Computed values

crystal, system, functional, remark, result
"B GB diffusion, Σ5 (001) twist boundary in fcc Rh", -, RPBE, the same calculation in r2SCAN missed its lab check; may depend on the cell's width, migration barrier of the interstitial B (along [-130]) 1.26 eV
B diffusion along the coherent interface of Rh(111) with Ru(0001), "matched at 1:1 surface cells, rotated by 0°, Ru strained by -0.6% and -0.6%", RPBE, the same calculation in r2SCAN missed its lab check; an idealized interface, migration barrier of the interstitial B (along [-101]) 1.95 eV; migration barrier of the interstitial B (along [1-21]) 1.95 eV
B diffusion along the coincidence interface of Ru(0001) with Si-terminated 3C-SiC(111), "matched at 4:3 surface cells, rotated by 30°, SiC strained by 1.4% and 1.4%", RPBE, the same calculation in r2SCAN missed its lab check; an idealized interface, migration barrier of the interstitial B (along [2-1-10]) 1.98 eV; migration barrier of the interstitial B (along [01-10]) 1.98 eV
"diffusion of B along the Rh(111)–TaN(0001) coincidence boundary, with Ta-terminated WC-type TaN", "matched at 16:13 surface cells, rotated by 13.9°, TaN strained by 1.5% and 1.5%", PBEsol, the same calculation in r2SCAN missed its lab check; an idealized interface, migration barrier of the interstitial B (along [-101]) 1.98 eV; migration barrier of the interstitial B (along [1-21]) 1.98 eV